{"formula": "In2Se2S", "sg": "I41md", "case": "(110) facet", "xc": "r2SCAN+rVV10", "remark": "perhaps lowered by a distortion", "surface energy [J/m²]": 0.46}
{"formula": "Ir3Ge7", "sg": "Im-3m", "xc": "r²SCAN", "energy of formation [eV per atom]": -0.23}
{"formula": "TlScO2", "sg": "P21/m", "xc": "a learned potential, on a structure that the potential relaxed and DFT didn't", "volume by a learned potential, on a structure that it relaxed and DFT didn't [Å³ per atom]": 15.59, "formation energy by a learned potential, on a structure that it relaxed and DFT didn't [eV per atom]": -2.609, "energy above rivals by a learned potential, on a structure that it relaxed and DFT didn't [meV per atom]": 93}
{"formula": "Li2NdCuOSeS", "sg": "P4/nmm", "xc": "r2SCAN+rVV10", "remark": "4f levels left out", "computed band gap [eV]": 2.28}